Simulation summary

When a dilute Ga solute in YCoSi2 (space group P63/mmc) is calculated with r²SCAN, the E_sol(Ga) is -0.24 eV, the E_sol(Ga) at the solubility limit is 0.32 eV, the V(cell with one Ga solute) − V(pristine cell) is 3.2 Å3 and the heat of solution at saturation minus that from the element is 0.56 eV.
We ran r²SCAN on Ga at infinite dilution in GeSc (space group Pnma, no. 62) and found that its E_sol(Ga) is -0.27 eV, its E_sol(Ga) at the solubility limit is 0.15 eV, its V(cell with one Ga solute) − V(pristine cell) is 1.3 Å3 and its heat of solution at saturation minus that from the element is 0.42 eV.
We ran r²SCAN on Ga at infinite dilution in Co₃Sc₂Si₅ (space group C2/c, no. 15) and found that its E_sol(Ga) is 0.03 eV, its E_sol(Ga) at the solubility limit is 0.18 eV, its V(cell with one Ga solute) − V(pristine cell) is 2.9 Å3 and its heat of solution at saturation minus that from the element is 0.15 eV.
We ran r²SCAN on Ga at infinite dilution in Ge₃Y (space group Cmcm, no. 63) and found that its E_sol(Ga) is 0.02 eV, its E_sol(Ga) at the solubility limit is 0.17 eV, its V(cell with one Ga solute) − V(pristine cell) is 2.9 Å3 and its heat of solution at saturation minus that from the element is 0.15 eV.
When Ga at infinite dilution in Ge₃Th (space group Cmcm, no. 63) is calculated with r²SCAN, the E_sol(Ga) is -0.07 eV, the E_sol(Ga) at the solubility limit is 0.04 eV, the V(cell with one Ga solute) − V(pristine cell) is 2.4 Å3 and the heat of solution at saturation minus that from the element is 0.10 eV.